First-principles data

When C on O's site next to Mg on Hf's site in HfO2 (Pca21) (charge +1, spin 1/2, on the O site with 3 Hf at a mean 2.10 Å, about C1 symmetry, nucleus: O with 1 C at 1.41 Å, 2 Hf at 2.16 to 2.32 Å and 1 Mg at 2.34 Å, 1.41 Å from the atom with the most spin) is calculated with HSE06 (remark: the electron may be partly the host's own), the net p spin on the atom (in its PAW sphere) is 0.053 electrons.